DFT results

When a (102)-oriented tetragonal CuHg2AlS4 surface (I-4, No. 82) is calculated with r2SCAN meta-GGA, the γ_surf is 0.44 J/m^2.

We ran r2SCAN meta-GGA on a (20-1)-oriented monoclinic GaZr6N3 surface (P21/m, No. 11) and found that its γ_surf is 1.50 J/m^2.

When a (116)-oriented tetragonal Ca2Pd7ZnP3 surface (I-4m2, No. 119) is calculated with r2SCAN meta-GGA, the γ_surf is 1.14 J/m^2.

We ran r2SCAN meta-GGA on a (210)-oriented orthorhombic ordered Mg0.5Cd0.5Se0.5S0.5 surface (Pna21, No. 33) and found that its γ_surf is 0.45 J/m^2.

We ran r2SCAN meta-GGA on a (001)-oriented monoclinic Mn5Fe5Ga2 surface (C2/m, No. 12) and found that its γ_surf is 1.81 J/m^2.

When a (21-31)-oriented hexagonal Er3CuAl3Ge2 surface (P-62m, No. 189) is calculated with r2SCAN meta-GGA, the γ_surf is 1.34 J/m^2.

When the (20-1) surface of Ca3Al2P4 (C2/c) is calculated with r2SCAN meta-GGA, the γ_surf is 0.80 J/m^2.

When a (001)-oriented tetragonal Hf2Ge surface (I4/mcm, No. 140) is calculated with DFT (PBEsol), the γ_surf is 2.29 J/m^2.

We ran r2SCAN meta-GGA on a (110)-oriented cubic BaPtAs surface and found that its γ_surf is 0.69 J/m^2.

We ran r2SCAN meta-GGA on the (331) surface of BN (F-43m) (remark: may be polar) and found that its γ_surf is 4.00 J/m^2.

When the (100) surface of Ba7Cr(O2)8 (Cm) is calculated with r2SCAN meta-GGA, the γ_surf is 0.09 J/m^2.

When a (10-11)-oriented hexagonal LiBaP surface (P63/mmc, No. 194) is calculated with r²SCAN+rVV10, the γ_surf is 0.70 J/m^2.

We ran r²SCAN+rVV10 on the (010) surface of Cd2ZnSe2S (Cmc21) and found that its γ_surf is 0.49 J/m^2.

When a (100)-oriented monoclinic BiBO3 surface (P21/c, No. 14) is calculated with r²SCAN+rVV10, the γ_surf is 0.38 J/m^2.

When a (111)-oriented monoclinic BaSeO3 surface (P21/m, No. 11) is calculated with r2SCAN meta-GGA, the γ_surf is 0.39 J/m^2.

When the (001) surface of CsCuS4 (P212121) is calculated with r²SCAN+rVV10, the γ_surf is 0.24 J/m^2.

When a (010)-oriented orthorhombic Mg2Rh3In surface (Cmmm, No. 65) is calculated with r2SCAN meta-GGA, the γ_surf is 1.67 J/m^2.

When a (102)-oriented triclinic NbS2ICl surface (P-1, No. 2) is calculated with r²SCAN+rVV10, the γ_surf is 0.26 J/m^2.

When a (112)-oriented tetragonal Pd8Sn2As surface (P4/mmm, No. 123) is calculated with DFT-LDA, the γ_surf is 1.56 J/m^2.

When a (100)-oriented antiperovskite Y3AlC surface is calculated with r²SCAN+rVV10, the γ_surf is 1.36 J/m^2.

When the (100) surface of Hg3Cd8WTe12 (P1) is calculated with r²SCAN+rVV10, the γ_surf is 0.38 J/m^2.

When a (111)-oriented cubic Co7NiSi16 surface (Fm-3m, No. 225) (spin polarization neglected) is calculated with DFT (PBEsol), the γ_surf is 1.70 J/m^2.

When a (10-14)-oriented rhombohedral AlVO3 surface (R-3, No. 148) is calculated with r2SCAN meta-GGA, the γ_surf is 1.79 J/m^2.

When a (10-10)-oriented rhombohedral Ni6ZnGa8 surface (R-3, No. 148) (spin polarization neglected) is calculated with r2SCAN meta-GGA, the γ_surf is 1.46 J/m^2.

When a (11-1)-oriented surface of monoclinic LaYO2(O2) (Cm, No. 8) is calculated with r2SCAN meta-GGA, the γ_surf is 0.77 J/m^2.

We ran r2SCAN meta-GGA on a (021)-oriented monoclinic Lu2Hf2O7 surface (C2/m, No. 12) and found that its γ_surf is 1.26 J/m^2.

We ran r²SCAN+rVV10 on the (310) surface of MgCd4S5 (I-4) and found that its γ_surf is 0.78 J/m^2.

When a (321)-oriented B2 ThTe surface is calculated with r²SCAN+rVV10, the γ_surf is 1.22 J/m^2.

We ran r2SCAN meta-GGA on a (11-1)-oriented monoclinic CdGa2Se2S2 surface (C2, No. 5) and found that its γ_surf is 0.50 J/m^2.

We ran r2SCAN meta-GGA on the (10-11) surface of GdAuIn (P-62m) and found that its γ_surf is 1.14 J/m^2.

When the (001) surface of LiLaPd2 (Pmmn) is calculated with r2SCAN meta-GGA, the γ_surf is 0.80 J/m^2.

When a (110)-oriented cubic Ba2FeNbO6 surface (Fm-3m, No. 225) is calculated with r2SCAN meta-GGA, the γ_surf is 1.07 J/m^2.